DFT results

Task: estimate the DFT (PBEsol) result for Sn₄Ag₂Au [C2/m].
Answer: density of states within about 0.2 eV of the Fermi level 0.390 states/eV per atom

Task: estimate the DFT-LDA result for SnCd₆SiNF [F4̄3m] (at the lattice parameters of Ca₆SnSiNF) (remark: doubtful).
Answer: density of states within about 0.2 eV of the Fermi level 0.412 states/eV per atom

Q: What does MVS give for Re₃TaTi [Fmm2]?
A: The density of states within about 0.2 eV of the Fermi level is 0.501 states/eV per atom.

Task: estimate the DFT-LDA result for Cu₅Ag₄Ti [P3m1] (at the lattice parameters of CoAg₄Cu₅).
Answer: density of states within about 0.2 eV of the Fermi level 0.395 states/eV per atom